{"formula": "gas-phase electron-impact dissociative ionization AlCl2(PH3) + e⁻ → PH3⁺ + AlCl2 + 2e⁻", "xc": "CCSD(T)//ωB97X-D3(BJ)", "remark": "not checked against measurements", "0 K thermochemical threshold energy [eV]": 10.33}